Crystal & Symmetry & Case & Method & Nuclear quadrupole coupling constant CQ of ⁷³Ge [MHz] & net spin within the atom's Voronoi cell [electrons] \\
\hline
rutile GeO₂ & P4₂/mnm & Ga incorporated on the Ge sublattice, charge 0, spin 1/2, about Cs symmetry, nucleus: Ge with 6 O at 1.83 to 1.97 Å, 1.97 Å from the atom with the most spin & r2SCAN on HSE06 geometries & 18.5 & -0.007 \\